Crystal  Symmetry  Method  Magnetic moment [μB per atom]
La2HfN3  C2/c  r2SCAN  0.0